ordered Ba0.5Sr0.5O(11-20) surface (#187) (slab thickness = 5.5 Å) was studied in HSE06, where its conduction band minimum below the vacuum level equals 1.28 eV.
Within HSE06, a neutral Bi-on-In antisite (4-fold site) in Au2In2SnBi (R3m) (24-atom cell) is found to have a density of states within about 0.4 eV of the Fermi energy of 0.351 states/eV per atom.
Within PBEsol, Ga4MgBa (#191) is found to have a V/N of 22.6 A^3/atom.
Cu2AgPd3 (#123) was studied in rev-vdW-DF2, where its density of states within about 0.4 eV of the Fermi energy equals 1.058 states/eV per atom.
A (11-20) film of GaTi6N (film thickness ~12 Å, plane indexed on the ordered lattice, Hf replacing the outermost Ti atoms) was studied in mBEEF, where its E_vac − E_F equals 3.59 eV.
Within PBEsol, MnTiSb(11-20) surface (#194) (slab thickness = 6.7 Å) (remark: doubtful) is found to have an E_vac − E_F of 4.20 eV.
O_i⁰ in GaBiO3 (#2) (simulation box of 30 atoms) was studied in r2SCAN, where its maximum host-atom displacement equals 0.347 angstrom.
Within r²SCAN+D3(BJ), a sheet of AsS2 (#5) (layer count 3) is found to have a harmonic mean of the directional hole effective masses of 0.493 mₑ.